Computed values

Crystal; Space group; System; Functional; Remark; Density of states within about 0.2 eV of the Fermi level [states/eV per atom]
Sc3Pd2; #127; -; hybrid DFT (HSE06); -; 0.518
(100) NbWMo2 surface; #71; d_slab = 7.9 Å; DFT (r2SCAN); -; 0.877
Ti2Ga5; P4/mbm; (100) surface, 13.6 Å film; PBEsol+D3(BJ)+SOC; -; 0.816
Sc5Fe; #12; -; optPBE-vdW; -; 1.263
(110) Pt4AuCu surface; #123; d_slab = 5.9 Å; vdW-DF3-opt2; -; 1.236
Y3PdCu2; #123; -; hybrid DFT (HSE06); -; 0.635
(100) BaIrRhB2 surface; #119; d_slab = 3.9 Å; MS-B86bl; doubtful; 0.553
(11-20) InAl2 surface; #164; d_slab = 7.5 Å; DFT (r2SCAN); doubtful; 0.404